Calculated properties

DFT-r2SCAN gives Ca2TlNaO4 (Imma, #74) a mean Na Bader volume of 7.8 Å3, a mean Tl Bader volume of 16.8 Å3, a mean Ca Bader volume of 11.4 Å3 and a mean O Bader volume of 15.1 Å3.
DFT-r2SCAN predicts that La6Ru3Bi (P21/m) has a mean La Bader volume of 26.3 Å3, a mean Ru Bader volume of 32.6 Å3 and a mean Bi Bader volume of 45.6 Å3.
r2SCAN+rVV10 predicts that Rb5OBr (C2/c, #15) has a mean Rb Bader volume of 50.4 Å3, a mean O Bader volume of 23.2 Å3 and a mean Br Bader volume of 56.6 Å3.
DFT-r2SCAN predicts that Ir2NiScB (P4/mmm, #123) has a mean Sc Bader volume of 9.7 Å3, a mean Ni Bader volume of 11.9 Å3, a mean Ir Bader volume of 19.2 Å3 and a mean B Bader volume of 6.0 Å3.
r2SCAN+U predicts that MnGdTeO6 (C2/c, #15) has a mean Gd Bader volume of 15.1 Å3, a mean Mn Bader volume of 7.9 Å3, a mean Te Bader volume of 8.4 Å3 and a mean O Bader volume of 13.9 Å3.
DFT-r2SCAN predicts that Y4Zr3O12 (P-1) has a mean Y Bader volume of 12.2 Å3, a mean Zr Bader volume of 10.4 Å3 and a mean O Bader volume of 14.2 Å3.
DFT-r2SCAN gives ZnNa2S2 (P2_1/c, #14) a mean Na Bader volume of 9.9 Å3, a mean Zn Bader volume of 13.4 Å3 and a mean S Bader volume of 36.1 Å3.
r2SCAN+U gives Ba2Ag2CuMgF14 (P-1) a mean Ag Bader volume of 12.3 Å3, a mean Ba Bader volume of 23.0 Å3, a mean Cu Bader volume of 8.9 Å3, a mean Mg Bader volume of 5.1 Å3 and a mean F Bader volume of 13.5 Å3.
DFT-r2SCAN gives In6Y5Ca (Immm, #71) a mean Ca Bader volume of 14.9 Å3, a mean Y Bader volume of 18.7 Å3 and a mean In Bader volume of 35.3 Å3.
r2SCAN+rVV10 gives In4IrS2 (C2/m, #12) a mean Ir Bader volume of 25.9 Å3, a mean In Bader volume of 21.7 Å3 and a mean S Bader volume of 26.6 Å3.
DFT-r2SCAN gives Sn6SiO8 (F-43m) a mean Sn Bader volume of 24.2 Å3, a mean Si Bader volume of 2.9 Å3 and a mean O Bader volume of 15.7 Å3.
r2SCAN+U gives LiPbUCl6 (P-31c) a mean Li Bader volume of 3.8 Å3, a mean Pb Bader volume of 24.8 Å3, a mean U Bader volume of 21.8 Å3 and a mean Cl Bader volume of 33.7 Å3.
r2SCAN+rVV10 predicts that InCd2CsBr8 (P-1, #2) has a mean Cs Bader volume of 40.2 Å3, a mean Cd Bader volume of 18.9 Å3, a mean In Bader volume of 15.1 Å3 and a mean Br Bader volume of 37.5 Å3.
DFT-r2SCAN predicts that Sc6C3As (P21/m) has a mean Sc Bader volume of 11.5 Å3, a mean C Bader volume of 20.1 Å3 and a mean As Bader volume of 29.5 Å3.
DFT-r2SCAN predicts that Ru2CaSrO6 (Pmc2_1, #26) has a mean Sr Bader volume of 15.0 Å3, a mean Ca Bader volume of 11.4 Å3, a mean Ru Bader volume of 10.6 Å3 and a mean O Bader volume of 11.7 Å3.
DFT-r2SCAN predicts that LiCoC4O4 (P-43m) has a mean Li Bader volume of 3.2 Å3, a mean Co Bader volume of 14.1 Å3, a mean C Bader volume of 14.4 Å3 and a mean O Bader volume of 21.9 Å3.
DFT-r2SCAN gives Zn2Au4Y3 (Amm2, #38) a mean Y Bader volume of 15.3 Å3, a mean Au Bader volume of 26.8 Å3 and a mean Zn Bader volume of 17.1 Å3.
DFT-r2SCAN predicts that Ru3Ta (I4/mmm, #139) has a mean Ta Bader volume of 12.3 Å3 and a mean Ru Bader volume of 15.3 Å3.
DFT-r2SCAN gives Pb3NiCe5 (P6_3/mcm, #193) a mean Ce Bader volume of 25.0 Å3, a mean Ni Bader volume of 23.2 Å3 and a mean Pb Bader volume of 41.9 Å3.
r2SCAN+rVV10 gives Bi2Mg2Ba (P-3m1, #164) a mean Ba Bader volume of 30.0 Å3, a mean Mg Bader volume of 8.7 Å3 and a mean Bi Bader volume of 60.8 Å3.
r2SCAN+rVV10 gives C10H20N4O3 (P-1) a mean C Bader volume of 7.4 Å3, a mean H Bader volume of 5.8 Å3, a mean O Bader volume of 14.9 Å3 and a mean N Bader volume of 13.2 Å3.
r2SCAN+rVV10 gives Pb2Se5 (P1, #1) a mean Pb Bader volume of 25.5 Å3 and a mean Se Bader volume of 28.5 Å3.
DFT-r2SCAN predicts that Ca2Zn5Al (Cmcm) has a mean Ca Bader volume of 14.4 Å3, a mean Zn Bader volume of 20.9 Å3 and a mean Al Bader volume of 24.8 Å3.
r2SCAN+rVV10 predicts that Cs10Po4S (I4/m, #87) has a mean Cs Bader volume of 43.7 Å3, a mean Po Bader volume of 71.7 Å3 and a mean S Bader volume of 46.7 Å3.